{"compound": "amorphous Si0.9Ge0.1O2 on InGaAs2", "method": "DFT-r2SCAN", "remark": "a learned potential made the glass; this method failed its lab check", "insulator density [g/cm³]": 2.433, "insulator's optical permittivity": 2.197}
{"compound": "a-B0.6Nb0.4O1.9/4H-SiC", "method": "DFT-r2SCAN", "remark": "a learned potential made the glass", "insulator density [g/cm³]": 2.667, "insulator's optical permittivity": 2.859}